Simulation summary

According to transition-state theory on HSE06-D3(BJ)//r²SCAN+rVV10, tricarbonyl(trimethylenemethane)ruthenium adsorbed on β-Si$_{3}$N$_{4}$(0001) with mixed OH/NH termination (6.0 and 6.0 groups per nm², respectively) (supercell area of 1.50 nm²) (remark: not checked against measurements; the slab has a lower form) has a Arrhenius activation energy of molecular desorption (250 °C) of 0.52 eV, a log10 of the rate constant of molecular desorption in s⁻¹ (150 °C) of 11.0, a log10 of the rate constant of molecular desorption in s⁻¹ (250 °C) of 12.2 and a log10 of the rate constant of molecular desorption in s⁻¹ (350 °C) of 13.0. According to transition-state theory on RPBE//r²SCAN+rVV10, the etch step (*O)3Si(OSi(CH3)3) + HF(g) → (*O)3SiF + Si(CH3)3(OH)(g) (HF replacing OSi(CH3)3) on silylated a-SiO$_{2}$ (OSiMe3: 2.1 nm⁻², OH: 2.1 nm⁻²) (four-coordinate Si site, Si-O = 1.59/1.61/1.65/1.65 Å in the initial state, 1.59 Å bond dissociates, 1.45 nm² periodic cell) (remark: r2SCAN+rVV10 missed its lab check on barriers; one patch of a glass that a learned potential made; one site of one small amorphous model) has a log10 of the rate of crossing the barrier in s⁻¹ (from the gas at 1 Torr, per free site, 25 °C) of -14.8, a log10 of the rate of crossing the barrier in s⁻¹ (from the gas at 1 Torr, per free site, 250 °C) of -7.3 and a log10 of the rate of crossing the barrier in s⁻¹ (from the gas at 1 Torr, per free site, 600 °C) of -3.3. According to r2SCAN meta-GGA, AlB2-type MgB$_{2}$ (space group P6/mmm) (remark: not checked against measurements) has a share of the Fermi surface area (open sheets) of 100 %. At the LAK on r²SCAN geometries level, an O atom (bonded to 2 In, 1 Ga and 1 Zn; 2.55 Å from the defect) at an O vacancy (charge +2; the missing O was bonded to 1 In, 1 Ga and 1 Zn; nearest metals Zn at 2.0 Å, In at 2.3 Å, Ga at 2.9 Å, Zn at 3.2 Å and Ga at 3.3 Å) in amorphous InGaZnO4 of low density (4.75 g/cm³) (remark: such values missed their lab check; a learned potential made the glass) shows a quadrupole coupling C_Q of ¹⁷O of -3.41 MHz. At the PBEsol + Boltzmann transport level, Heusler Cu$_{2}$ZrAl (remark: the same calculation in r2SCAN missed its lab check) shows a phonon-limited resistivity at 295 K of 17.4 μΩ cm, a phonon-limited resistivity at 373 K of 22.3 μΩ cm and a phonon-limited resistivity at 673 K of 40.4 μΩ cm. At the RPBE//r²SCAN+rVV10 level, initially bare Mo(110), after adsorbing 28.6 F per nm² (0.84 nm² cell) (remark: a rebuilt layer, which a real surface needn't reach; r2SCAN+rVV10 missed its lab check on level shifts) shows a work function of 6.47 eV and a change in work function from the unmodified surface of 2.09 eV. At the HSE06-D3(BJ)//r²SCAN+rVV10 level, (cyclopentadienyl)tris(dimethylamido)hafnium adsorbed on a full inhibitor layer of acetic acid (bound by AcOH + OH* → C2H3O2* + H2O; 6.7 per nm²) on amorphous HfO$_{2}$ surface with an OH density of 6.7 nm⁻² (supercell area of 1.19 nm²) (remark: not checked against measurements; one patch of a glass that a learned potential made) shows a molecular adsorption energy (negative if bound) of -0.93 eV. At the HSE06 on r²SCAN+rVV10 geometries level, 2H-WS2 (P63/mmc) with Nb on 3.12% of the W sites (5.7×10²⁰ cm⁻³) (bulk layered crystal, periodic array of neutral dopants, at the undoped r2SCAN+rVV10 lattice, no spin-orbit coupling) (remark: not checked against measurements) shows a number of free holes per dopant of 1 and a calculated band gap of the undoped host of 1.576 eV.